{"formula": "C8H6BrN", "sg": "P-1", "xc": "GLLB-SC", "remark": "doubtful", "hole effective mass (harmonic mean over directions) [m₀]": 4.377}
{"formula": "C6Cl6", "sg": "P21/c", "xc": "rVV10", "remark": "doubtful", "hole effective mass (harmonic mean over directions) [m₀]": 1.863}
{"formula": "F6PbRbRh", "sg": "F-43m", "xc": "OFR2", "hole effective mass (harmonic mean over directions) [m₀]": 5.152}
{"formula": "AsF5N2", "sg": "Immm", "xc": "TASK", "remark": "doubtful", "hole effective mass (harmonic mean over directions) [m₀]": 6.228}